Calculated properties

Formula; Space group; System; Method; Remark; Result
ZnAg2Ca3 (101); P4/mmm; film 10.3 angstroms in thickness; r²SCAN; -; "mean distance to the nearest neighbour 3.088 Å; distance between the film's outermost nuclei 9.064 Å; shortest distance between two atoms 2.942 Å"
Ni4Co4PtFe7Pd4; I4mm; -; PET-OMat-S (machine-learned potential); -; bulk modulus 168 GPa
TaHfGe; I4/mmm; -; SOGGA; doubtful: it includes the strain energy of another functional's geometry; formation energy -0.7 eV/atom
Cu5Ag (100); Cmmm; film 10.9 angstroms in thickness; HSE; -; calculated band gap 0.0 eV
Hf2VSe3Te3; Cm; -; r²SCAN+D3(BJ); -; "lattice constant a 19.53 Å; lattice constant b 3.752 Å; lattice constant c 6.536 Å; density 7.127 g/cm³; mean distance to the nearest neighbour 2.671 Å; β of the conventional cell 90.83 °"
WNbS2Se2; P3m1; -; r²SCAN+rVV10; -; density of states within about 0.4 eV of the Fermi level 0.365 states/eV per atom
Sn3Si5C4Ge4; Cm; -; DFT-LDA; doubtful: it includes the strain energy of another functional's geometry; formation energy 0.3 eV/atom
HfSbS4; -; sheet; r²SCAN+SOC; -; density of states within about 0.4 eV of the Fermi level 0.251 states/eV per atom
Mo3WSSe7; P3m1; bismuth dopant on a molybdenum site (site 1 of 3), 1 in every 12 substituted; rVV10; -; "lattice constant a 3.375 Å; lattice constant c 26.12 Å; mean distance from the doped site to its 6 nearest neighbours 2.825 Å; change in volume per atom 2.317 %"
BiScO3 (001); Pnma; film 11.1 angstroms in thickness; HSE; -; calculated band gap 3.2 eV
Ti6O; Cmmm; (010) surface, 8.1 Å film; GGA-PBEsol; -; surface energy 2.7 J/m2
BaZnO2; Pna21; (010) surface, 11.0 Å film; HSE12; -; calculated band gap 3.9 eV
ZnCd2MgS4; R3m; -; GAM; -; electron effective mass 0.21 m_e
Ga2AuSe4; P-42m; silicon dopant on a gallium site, 1 in every 8 substituted; r²SCAN; -; "lattice constant a 5.336 Å; lattice constant c 6.145 Å; mean distance from the doped site to its 4 nearest neighbours 2.302 Å; change in volume per atom -0.200 %"
brownmillerite Al2Ca2O5; -; tungsten dopant on an aluminum site (4-fold site), 1 in every 8 substituted; r²SCAN; doubtful: two programs disagree under PBEsol; largest spin moment on one atom 0.400 μB
HP-Bi2O3; P31c; Ge substituting for Bi (3-fold site), 1 in 16; N12; -; "net spin moment of the cell 1.003 μB; largest spin moment on one atom 0.271 μB"